Simulation summary

## AlGa3In3Sb7 in #1, Al(i)^{×} center, 28-atom cell, from the pure elements
r2SCAN+SOC results
remark: doubtful: it includes the strain energy of another functional's geometry
defect formation enthalpy ΔHf: 2.32 eV

## H2O13Ti6 in #12, V(O)^{×} center (site 6 of 7), 42-atom cell, from the pure elements
r2SCAN+D3(BJ) results
remark: doubtful: it includes the strain energy of another functional's geometry
defect formation enthalpy ΔHf: 5.71 eV

## AlGa6Y in #123, C(i)^{×} center, 64-atom cell, from the pure elements
DFT-PBEsol results
remark: doubtful
defect formation enthalpy ΔHf: 1.74 eV

## Cs4CuKO2Se in #123, Cs(K)^{×} center, 36-atom cell, from the pure elements
DFT-r2SCAN results
defect formation enthalpy ΔHf: 0.03 eV

## MgY4Ag5 in P4/mmm, neutral Ag vacancy (site 1 of 3), 40-atom cell, from the pure elements
DFT-r2SCAN results
defect formation enthalpy ΔHf: 1.46 eV

## Ti4Zr2C5 in R-3m, neutral Ti vacancy (site 1 of 2), 33-atom cell, from the pure elements
r2SCAN+SOC results
remark: doubtful: it includes the strain energy of another functional's geometry
defect formation enthalpy ΔHf: 4.05 eV

## BaGa2Pd2Sr in #164, V(Ga)^{×} center, 24-atom cell, from the pure elements
r2SCAN+SOC results
remark: doubtful: it includes the strain energy of another functional's geometry
defect formation enthalpy ΔHf: 1.15 eV

## Ca5Bi3O12 in P-62m, neutral Bi vacancy, 40-atom cell, from the pure elements
mBEEF results
remark: doubtful: it includes the strain energy of another functional's geometry
defect formation enthalpy ΔHf: 6.43 eV

## CaLaPt4 in F-43m, neutral Ca vacancy, 24-atom cell, from the pure elements
DFT-HSE06 results
remark: doubtful: it includes the strain energy of another functional's geometry
defect formation enthalpy ΔHf: 1.63 eV

## CGe7 in #44, V(Ge)^{×} center (site 5 of 7), 32-atom cell, C-rich
DFT-PBEsol results
defect formation enthalpy ΔHf: 2.38 eV

## Au3Ba2Si in #25, V(Au)^{×} center (next to 2 Si), 24-atom cell, from the pure elements
DFT-PBEsol results
defect formation enthalpy ΔHf: 1.61 eV

## B8Co3Fe5 in #6, V(Fe)^{×} center (site 3 of 5), 32-atom cell, from the pure elements
DFT-r2SCAN results
defect formation enthalpy ΔHf: 1.49 eV

## InGa5P6 in Pmm2, neutral P vacancy (site 1 of 4), 24-atom cell, from the pure elements
WC results
remark: doubtful: it includes the strain energy of another functional's geometry
defect formation enthalpy ΔHf: 3.24 eV

## SbSe in #12, V(Sb)^{×} center, 36-atom cell, Sb-rich
r2SCAN+D3(BJ) results
defect formation enthalpy ΔHf: 0.64 eV

## VTaNbC3 in P3m1, neutral Ta-on-Nb antisite (site 2 of 2), 48-atom cell, from the pure elements
DFT-r2SCAN results
defect formation enthalpy ΔHf: -0.14 eV

## double perovskite AlO6SbSr2, V(Sr)^{×} center, 40-atom cell, from the pure elements
DFT-PBEsol results
defect formation enthalpy ΔHf: 8.66 eV

## CdMg2O5Zn2 in #5, V(O)^{×} center (next to 2 Mg and 2 Zn), 30-atom cell, from the pure elements
DFT-r2SCAN results
defect formation enthalpy ΔHf: 5.11 eV

## Co7Ge3Si3Zr4 in #160, Si(Co)^{×} center (6-fold site), 34-atom cell, from the pure elements
r2SCAN+rVV10 results
remark: doubtful: it includes the strain energy of another functional's geometry
defect formation enthalpy ΔHf: 2.79 eV

## Ta3Mo3Al2C4 in P-3m1, neutral Mo vacancy (3-fold site), 48-atom cell, from the pure elements
PET-MAD-S 1.6 (machine-learned potential) results
defect formation enthalpy ΔHf: 1.45 eV

## Ni6In2BiSb in P-6m2, neutral In vacancy, 30-atom cell, from the pure elements
DFT-r2SCAN results
remark: doubtful
defect formation enthalpy ΔHf: 2.85 eV

## RhZnSb in F-43m, neutral Sb vacancy, 24-atom cell, from the pure elements
DFT-PBEsol results
defect formation enthalpy ΔHf: 2.78 eV

## Cu15Ni in #187, V(Cu)^{×} center (site 3 of 5), 48-atom cell, Cu-rich
SOGGA11 results
remark: doubtful: it includes the strain energy of another functional's geometry
defect formation enthalpy ΔHf: 0.55 eV

## AlBNi3Y in #191, V(Ni)^{×} center, 36-atom cell, from the pure elements
DFT-r2SCAN results
defect formation enthalpy ΔHf: 2.06 eV

## As4CaPd6 in #187, V(As)^{×} center (6-fold site), 33-atom cell, from the pure elements
DFT-PBEsol results
defect formation enthalpy ΔHf: 1.38 eV